DFT results

* AsAu4Ba2Ge3 in P-4m2: r²SCAN electrons per atom (filled shells, Ge 4p) 3.2, band centre from the Fermi level (filled shells, Ge 4p) -2.95 eV, electrons per atom (filled shells, As 4s) 1.9, band centre from the Fermi level (filled shells, As 4s) -10.85 eV, electrons per atom (filled shells, As 4p) 3.8, band centre from the Fermi level (filled shells, As 4p) -3.41 eV
* CuPO3F·2H2O in P21/c: r²SCAN+U+rVV10 formation energy -1.58 eV per atom
* Al6Ge4PtY2 in R-3m: r²SCAN volume 19.9 Å³ per atom
* Li8BaAg4 in I4/mmm: r²SCAN volume 20.1 Å³ per atom
* C11H11ClO3 in P21: r²SCAN+rVV10 mean Bader charge (C) 0.27 e, mean Bader charge (H) 0.08 e, mean Bader charge (O) -1.18 e, mean Bader charge (Cl) -0.20 e
* CrLiO7V2 in C2: r²SCAN+U electron density of states mass 2.2 m_e, effective density of conduction states at 300 K 8.1e+19 per cm³, distance to the next conduction band of its spin 0.35 eV, distance to the conduction bottom of the other spin 0.23 eV, hole mass 3.7 m_e, hole density of states mass 2.3 m_e
* Br2FFr3 in Cmcm: r²SCAN+rVV10 nearest neighbours (Fr–F) 2.84 Å, nearest neighbours (Fr–Br) 3.71 Å
* Ag2F6MgPd in C2/m: r²SCAN field gradient Vzz (Ag) -6.29 ×10²¹ V/m², field gradient's asymmetry (Ag) 0.66, field gradient Vzz (Mg) -1.83 ×10²¹ V/m², field gradient's asymmetry (Mg) 0.05, quadrupole coupling size (Mg) 8.82 MHz, highest NQR line (Mg) 2.65 MHz
* Hf2NiAs2 in P63/mmc: r²SCAN reflectance (450 nm) 45 %, reflectance (550 nm) 57 %, reflectance (633 nm) 55 %, reflectance (650 nm) 54 %
* Al7Ga5 in C2/m: r²SCAN reflectance (450 nm) 94 %, reflectance (550 nm) 94 %, reflectance (633 nm) 94 %, reflectance (650 nm) 94 %
* Np(SeO3)2 in P21/c: r²SCAN shear modulus 28.4 GPa, Young's modulus 71.1 GPa, Poisson ratio 0.25, density 6.13 g/cm³, hydrostatic bulk modulus 42.1 GPa, universal anisotropy index 1.2
* K2CeTbTe4 in P2/m: r²SCAN+rVV10 formation energy -1.66 eV per atom